{"compound": "a bilayer of H-WSTe (S-W-Te from the bottom) midway between AbA BaB and AbA CbC stacking", "system": "sites lettered from the bottom, anions in capitals", "method": "optB86b-vdW", "remark": "not checked against measurements; rough, as the gap is nearly or fully closed", "potential step (top vacuum minus bottom vacuum) [mV]": 2590.4}
{"compound": "amorphous SiO2 with 4.1 OH per nm²", "system": "C atom (in C2H7O2Si; bonded to 3 H and Si) of the adsorbed product of the step O-SiMe(OMe)2* + H2O → O-SiMe(OH)(OMe)* + MeOH (earlier: SiMe(OMe)3 binds at O-H and loses OMe as MeOH), coverage 0.69 per nm²", "method": "r2SCAN ΔSCF on r2SCAN+rVV10 geometries", "remark": "its lab check passed, but had no case like this; one small patch, and a learned potential made the glass; the surface is metastable, as it has a lower form; the product may have lower forms", "C 1s core ionization energy (relative to the vacuum level of the surface with no adsorbate, calibrated using one experimental peak) [eV]": 290.09}
{"compound": "As dangling bond (backed by three Ga) near the interface of HfO2 on GaAs(110)", "system": "1.2 Å into the GaAs from interface 2, the lower (110) face of GaAs against HfO2, total charge 0, reaction: As-H → bare As + H in a nearby bond", "method": "HSE06 + transition-state theory with a kT/h prefactor", "remark": "one path at one site in one model; the bonds that change differ from those named; not checked against measurements", "base-10 logarithm of the zero-point-corrected forward rate in s⁻¹ at 125 °C": -4.0, "base-10 logarithm of the zero-point-corrected forward rate in s⁻¹ at 400 °C": 3.2, "zero-point-corrected log10 of the reverse reaction rate in s⁻¹ at 125 °C": -4.1, "zero-point-corrected log10 of the reverse reaction rate in s⁻¹ at 400 °C": 3.1}
{"compound": "non-crystalline In-Ga oxide of metal composition In:Ga = 3:1", "system": "Ga atom (neighbours O at 1.84, 1.89, 1.96 and 2.04 Å; H at 1.69 Å; nearest metal In at 3.15 Å; 1.69 Å from the defect) at interstitial H (charge -1; as H on metal; nearest metals Ga at 1.7 Å, In at 2.0 Å, Ga at 2.6 Å, In at 3.6 Å and Ga at 3.7 Å)", "method": "LAK on r2SCAN geometries", "remark": "such values missed their lab check; a learned potential made the glass; usually not the lowest form at this charge", "⁷¹Ga C_Q [MHz]": 10.7, "ηQ": 0.51}
{"compound": "an O vacancy near the interface of amorphous Al2O3 on bixbyite In2O3(001)", "system": "0.1 Å into the amorphous Al2O3 from interface 1", "method": "DFT-HSE06", "remark": "one site in one model; a metastable level; includes a wider rearrangement of the stack; this method missed its lab check", "(+1/0) charge-transition level measured from the valence-band top of bixbyite In2O3 [eV]": 2.19}
{"compound": "amorphous In-Ga oxide (In:Ga = 2:1)", "system": "O atom (bonded to 1 In and 2 Ga; 3.96 Å from the defect) at interstitial H (charge +1; as a hydroxyl; nearest metals Ga at 2.4 Å, In at 2.6 Å, Ga at 2.7 Å, In at 2.7 Å and Ga at 2.8 Å)", "method": "LAK on r2SCAN geometries", "remark": "such values missed their lab check; a learned potential made the glass", "¹⁷O quadrupolar coupling constant C_Q [MHz]": 5.38}
{"compound": "non-crystalline In-Zn oxide of metal composition In:Zn = 1:2", "system": "O atom (neighbours Zn at 1.95 Å (which has 4 O), Zn at 1.96 Å (4 O), Zn at 2.01 Å (4 O), In at 2.28 Å (7 O)), quenched structure 3, no defects, broadening of 1 eV, energy axis shifted so the ZnO peak matches experiment", "method": "r2SCAN with half a core hole", "remark": "not checked against measurements; a learned potential made the glass", "cross section at the 1st of 2 maxima in the O K-edge NEXAFS spectrum [Mb]": 0.97, "absolute height of the 2nd of 2 peaks in the oxygen K-edge absorption spectrum [Mb]": 1.18}
{"compound": "F-43m AlAs host with silicon incorporated at 1.56% of the arsenic lattice positions (3.4×10²⁰ cm⁻³)", "system": "without spin-orbit coupling, periodic arrangement of neutral dopant atoms, undoped bulk r2SCAN cell dimensions", "method": "LAK on r2SCAN geometries", "remark": "not checked against measurements; its carriers are neither clearly free nor bound", "normalised unfolded VB group velocity vs. the undoped VB, at the one-hole-per-dopant Fermi level": 0.84, "spectral weight retained by the unfolded valence band at the level one hole per dopant would reach [%]": 64, "atom-projected Si fraction of the valence band at EF for a hole density equal to the dopant density [%]": 11, "valence-band projection onto the replaced host atom prior to doping, at the Fermi level of one hole per dopant [%]": 1.3}
{"compound": "gaseous NbPhF4", "system": "name: tetrafluoro(phenyl)niobium", "method": "ωB97X-D3(BJ)", "largest ∠F–Nb–F [deg]": 178}
{"compound": "Mg adatom at a close-packed Ag(100) step", "method": "RPBE", "remark": "the same calculation in r2SCAN+rVV10 missed its lab check on metal adatoms", "adsorption energy at the step foot, relative to the free atom (negative = bound) [eV]": -1.400}
{"compound": "ordered Hf0.5Zr0.5O2", "space_group": "Pc", "system": "titanium replacing hafnium paired with yttrium replacing zirconium (Ti_{Hf}–Y_{Zr}), polar orthorhombic phase, Hf and Zr in alternate (001) planes, charge -1, atom: O with 1 Ti at 1.87 Å, 1 Zr at 2.14 Å and 1 Y at 2.18 Å, 1.9 Å from the defect", "method": "DFT-r2SCAN", "ground-state partial charge on oxygen from Bader analysis [e]": -1.25, "Bader charge difference Δq of O (defective minus pristine crystal) [e]": 0.07}
{"compound": "alpha-aluminum oxide", "space_group": "R-3c", "system": "ruthenium interstitial defect (Ru_{i}), charge +3, spin 1/2, about C1 symmetry, nucleus: Al with 6 O at 1.85 to 1.92 Å and 1 Ru at 2.26 Å, part of the defect, 2.26 Å from the atom with the most spin", "method": "PBEsol on HSE06 geometries", "e²qQ/h of ²⁷Al [MHz]": -5.36, "atomic spin population (Voronoi partitioning) [electrons]": -0.001}
{"compound": "HfSiO4", "space_group": "I41/amd", "system": "Si on Hf's site next to Si on Hf's site, charge +3, C1 symmetry, local vibrational mode: the highest of 4 found about its light atoms, in a phonon gap", "method": "DFT-r2SCAN", "remark": "its lab check passed, but had no case like this; further local modes may be missing", "isotopic shift of the harmonic frequency on replacing both ²⁸Si atoms of the defect with ³⁰Si [cm-1]": -4.6}
{"compound": "non-crystalline In-Zn oxide of metal composition In:Zn = 1:5", "system": "O atom (bonded to 1 In and 3 Zn; 3.22 Å from the defect) at interstitial H (charge -1; as H on metal; nearest metals Zn at 1.6 Å, Zn at 1.6 Å, Zn at 2.6 Å, Zn at 2.7 Å and Zn at 2.9 Å)", "method": "DFT-r2SCAN", "remark": "not checked against measurements; a learned potential made the glass; the structure isn't a minimum in HSE06; usually not the lowest form at this charge; includes a lasting rearrangement of the glass; without the cell's charged background, about 0.2 eV higher per unit of positive charge; with the core hole its sign may differ", "initial-state oxygen 1s core-electron binding energy minus its mean value in the film without defects [eV]": 0.09, "initial-state ΔBE(O 1s) vs. the same atom without the defect [eV]": 0.17}
{"compound": "adsorbed atomic H on the Al-terminated (001) surface of θ-phase CuAl2 with a preadsorbed N coverage of 8.2 nm⁻²", "system": "surface cell area 1.46 nm²", "method": "rev-vdW-DF2", "remark": "the surface itself rearranges; the layer rearranges into a lower form than its reference; the search may have missed a lower arrangement of the layer; may include a further rebuilding of the surface", "net Bader charge of the adsorbate [e]": -0.81, "ΔWF on adsorption [eV]": -0.01, "highest harmonic wavenumber of the adsorbate [cm-1]": 1196}
{"compound": "*Mo(CH2CHCHCH2)3 → *Mo(CH2CHCHCH2)2(CH2CHCCH2) + *H over Mo(110)", "method": "RPBE//rev-vdW-DF2", "remark": "this method puts whole depositions too far uphill", "reaction energy for separately adsorbed reactants and products [eV]": -0.04}
{"compound": "a-InGaZnO4 (cooling rate 3 K/ps)", "system": "O atom (bonded to 1 In, 1 Ga and 1 Zn; to 2 In, 1 Ga and 1 Zn without the defect; 2.83 Å from the defect) at an O vacancy (charge 0; the missing O was bonded to 1 In, 1 Ga and 1 Zn; nearest metals Zn at 1.5 Å, In at 1.6 Å, Ga at 2.6 Å, Ga at 3.3 Å and In at 3.7 Å)", "method": "LAK on r2SCAN geometries", "remark": "such values missed their lab check; a learned potential made the glass", "¹⁷O quadrupolar coupling constant C_Q [MHz]": 4.18}
{"compound": "ZnTe", "space_group": "F-43m", "system": "vacancy of Zn, in its lowest form at each charge", "method": "DD-r2SCAN", "remark": "not checked against measurements", "ε(2-/-) − Ev [eV]": 0.54, "pressure derivative of the (-1/-2) level position above the valence-band maximum [meV/GPa]": -4, "pressure coefficient of the (-1/-2) transition level relative to the conduction band, as depth below the CBM [meV/GPa]": 110}
{"compound": "amorphous HfO2 with 6.7 F atoms/nm²", "system": "surface Hf atom (bonded to 5 O and F, and to F of the adsorbate; 3.1 Å below the adsorbate-free surface's top heavy atom) beside intact adsorbed BF3, at a coverage of 0.84/nm²", "method": "r2SCAN+rVV10", "remark": "one small patch, and a learned potential made the glass; the surface is metastable, as it has a lower form", "minimum Hf–O bond length [Å]": 2.06, "max. Hf-O bond distance [Å]": 2.26, "Hf–F bond length [Å]": 2.10, "interatomic distance of the Hf-F bond (substrate to adsorbate) [Å]": 2.23}
{"compound": "Ti3AlC(001)/a-HfO2/Ti3AlC(001) MIM structure", "system": "added O atom (bonded to 6 Ti at 2.06 to 2.15 Å; 2.0 Å into the electrode from the electrode's outer plane) at O on C's site (2.0 Å into the electrode from the electrode's outer plane) in a stack", "method": "LAK ΔSCF on r2SCAN geometries", "remark": "atoms' shifts narrowly missed their lab check; one small model of the interface; the stack's own moments are left out; the shift's zero is unsure by a few tenths of an eV; includes this model's interface dipole", "EB(O 1s) − ⟨EB⟩(O 1s in defect-free amorphous HfO2, 3–5.5 Å from the metal) [eV]": 0.72}
{"compound": "O_i near the a-HfO2/a-In2O3 interface", "system": "interface 1, 2.4 Å into a-HfO2, bonds to 1 Hf + 2 O (q = +2) and to 2 Hf + 2 In (q = -2)", "method": "TASK", "remark": "one site in one model; the defect moves or rebonds away from this site; the same calculation in HSE06 missed its lab check", "Hubbard U of the defect level, U_eff, with q = 0 as the middle charge state [eV]": 1.06, "Hubbard U of the defect level, U_eff, with q = -1 as the middle charge state [eV]": -0.86}
{"compound": "strontium and germanium co-doped GaN, hexagonal BN-like polymorph with planarity enforced, 8.33% and 8.33% of cation sites respectively", "system": "stress-free, Ga40Sr4Ge4N48 SQS supercell, one configuration", "method": "HSE06 on r2SCAN+rVV10 geometries", "remark": "this method missed its lab check", "calculated bandgap (counting any defect levels) [eV]": 2.12}
{"compound": "Ti(N(CH3)2)3 adsorbed on the silicon/titanium-terminated (0001) face of Ti5Si3", "method": "r2SCAN+rVV10//rev-vdW-DF2", "remark": "the same calculation in rev-vdW-DF2 missed its lab check; run without spin, with rev-vdW-DF2's change with spin added; the program warned about an electronic state", "reaction energy to form it from solid titanium and gaseous CH4, NH3 and H2 [eV]": 1.52}
{"compound": "the gas-phase protolysis MoO2(CH3O)Br + CH3OH → MoO2(CH3O)2 + HBr", "method": "transition-state theory with Eckart tunneling on CCSD(T)//ωB97X-D3(BJ)", "remark": "the same calculation in ωB97M-V missed its lab check on rates; its basis overbinds saddles with such heavy atoms, so the barrier is probably too low", "log10(k∞/cm³ molecule⁻¹ s⁻¹) at 100 °C": -18.8, "log10(k∞/cm³ molecule⁻¹ s⁻¹) at 200 °C": -17.9, "log10(k∞/cm³ molecule⁻¹ s⁻¹) at 300 °C": -17.4, "log10(k∞/cm³ molecule⁻¹ s⁻¹) at 400 °C": -16.9}